We ran r2SCAN on a Zn atom (bonded to 5 O; 3.84 Å from the defect) at an O vacancy holding one H (charge -1; as H on metal; the missing O was bonded to 2 In and 2 Zn; nearest metals Zn at 1.7 Å, Zn at 1.9 Å, In at 2.7 Å, In at 2.7 Å and Ga at 3.2 Å) in a-InGaZnO$_4$ (cooling rate 270 K/ps) (remark: such values missed their lab check; a learned potential made the glass; metals trap two of the electrons, and in HSE06 such forms are almost never as stable as charge +1; includes a lasting rearrangement of the glass) and found that its quadrupole coupling C_Q of ⁶⁷Zn is 18.8 MHz and its field-gradient asymmetry η is 0.48.